{"compound": "Zr5Si3–Si(100) interface, with F segregated at the interface", "method": "r2SCAN with HSE06 band edges", "remark": "this method failed its lab check", "electron barrier [eV]": 0.30, "hole barrier [eV]": 0.82}